Calculated properties

## P3121 GeO2(10-11) on Pnma GaO2H(100)
r2SCAN+rVV10 with HSE06 band edges results
hole barrier from the film into the substrate: -0.731 eV
electron barrier from the substrate into the film: -0.824 eV

## SrGe$_2$As$_2$ in P4$_2$mc, no. 105
r2SCAN results
lattice mismatch strain on Si(001) (best symmetry-preserving match): 0.4 %
minimal coincident interface area (MCIA) with Si(001) at 2% tolerance: 59 Å²
misfit strain for the best simple symmetry-preserving match to Si(001): 0.4 %
ε$_{misfit}$ on Si(001) (best simple lattice match): 0.4 %

## MgAl$_2$O$_4$ (111) deposited on trigonal GeO$_2$ (10$\bar{1}$0)
r2SCAN+rVV10 results
shortest film–substrate distance: 1.82 Å

## Er$_2$Ir$_6$B in Fm$\bar{3}$m, no. 225, (311) slab
PBEsol results
work function: 4.39 eV

## BaS (100)/KCl (100)
r2SCAN+rVV10 with HSE06 band edges results
hole barrier from the film into the substrate: 2.41 eV
electron barrier from the substrate into the film: -1.11 eV

## TaWC$_2$ in P$\bar{6}$m2, no. 187
r2SCAN results
remark: the crystal is unstable
energy released upon reaction with solid Ni: 1.95 eV per Ni atom

## P21/c HfO2(11-1) on P21/c TaON(11-1)
r2SCAN+rVV10 results
ideal work of separation (W$_{sep}$): 2.98 J/m^2
shortest film–substrate distance: 2.00 Å
potential step due to the interface dipole: -0.295 eV

## InSe (0001) (P6$_3$/mmc)/Pd$_3$P$_2$S$_8$ (0001)
r2SCAN+rVV10 with HSE06 band edges results
hole barrier from the film into the substrate: 1.42 eV
electron barrier from the substrate into the film: 0.0181 eV

## ZrWRe in Imma
r2SCAN results
magnetic moment per atom: 0.00 μB per atom

## SrCuAlSi$_2$S$_7$ in P3$_1$, no. 144
r2SCAN results
K$_0$: 34 GPa

## Rh (111) on β-gallia-type Al$_2$O$_3$ (100)
r2SCAN+rVV10 results
remark: this method failed a lab check: a work of adhesion's change between two substrates
separation work: 0.790 J/m^2
work of adhesion W$_{ad}$ (at most 2γ_metal): 0.788 J/m^2
Young's contact angle: 135 °

## PbTiO$_3$/K$_{0.5}$Na$_{0.5}$SbO$_3$ grown on KTaO$_3$(001)
a dielectric-dependent hybrid + SOC results
remark: this method failed a lab check: barrier for electrons
electron barrier from the first layer into the second layer: -2.04 eV

## ThPa$_3$Hf$_2$Si$_2$N$_4$ in I$\bar{4}$m2, no. 119
r2SCAN results
in-plane strain ε at the optimal symmetry-retaining epitaxial match with diamond(001): 1.0 %
minimum coincidence cell area on a diamond(001) substrate for lattice mismatch up to 2%: 13 Å²
epitaxial strain on diamond (001) (best simple symmetry-preserving lattice match): 1.0 %
misfit strain for the best simple match to diamond(001): 1.0 %

## GaAs (100)/Cu$_2$ZnSnSe$_4$ (001), lattice match 2
r2SCAN+rVV10 with HSE06 band edges results
hole barrier from the film into the substrate: 0.734 eV
electron barrier from the substrate into the film: 1.28 eV

## a-Al$_2$O$_3$/AlIr interface
r2SCAN results
remark: a learned potential made the glass; this method failed a lab check: effective work function on HfO₂
eWF: 4.17 eV

## Pn-3m Cu2O(111) on I-42d MgGeP2(100)
r2SCAN+rVV10 results
ideal work of separation (W$_{sep}$): 1.57 J/m^2
shortest film–substrate distance: 2.01 Å
potential step due to the interface dipole: -0.242 eV

## Zn$_5$Mn$_4$O$_9$ in Cmc2$_1$, no. 36
r2SCAN results
ρ: 5.19 g/cm3
energy relative to competing phases: 12 meV atom⁻¹
E$_{coh}$ per atom: 4.29 eV atom⁻¹

## CdO (100) deposited on MgSc$_2$S$_4$ (100)
r2SCAN+rVV10 results
ideal work of separation (W$_{sep}$): 0.821 J/m^2
shortest film–substrate distance: 1.92 Å
potential step due to the interface dipole: -2.13 eV

## BaF$_2$ (111)/MnTiO$_3$ (0001)
r2SCAN+rVV10 with HSE06 band edges results
hole barrier from the film into the substrate: -3.75 eV
electron barrier from the substrate into the film: 1.73 eV

## ErZrIr$_6$ in P4/mmm, no. 123
r2SCAN results
formation energy from the elements: -0.68 eV atom⁻¹

## P63/mmc Ru(10-11) on Fm-3m SrO(100)
r2SCAN+rVV10 with HSE06 band edges results
remark: this method failed a lab check: a barrier's change between two metals on one substrate
electron barrier height: 2.23 eV
hole barrier height: 2.54 eV

## BaSnF6(10-10)/GeAsSe(001)
r2SCAN+rVV10 with HSE06 band edges results
hole barrier from the film into the substrate: -5.09 eV
electron barrier from the substrate into the film: 0.387 eV

## TiO$_2$ (112) (I4$_1$/amd)/NaInS$_2$ (10$\bar{1}$4)
r2SCAN+rVV10 with HSE06 band edges results
hole barrier from the film into the substrate: -1.85 eV
electron barrier from the substrate into the film: -1.06 eV

## Y$_3$Pa$_4$C$_{10}$ in I4/mmm, no. 139
r2SCAN results
in-plane strain ε at the optimal symmetry-retaining epitaxial match with diamond(001): 0.2 %
minimum coincidence cell area on a diamond(001) substrate for lattice mismatch up to 2%: 13 Å²
epitaxial strain on diamond (001) (best simple symmetry-preserving lattice match): 0.2 %
misfit strain for the best simple match to diamond(001): 0.2 %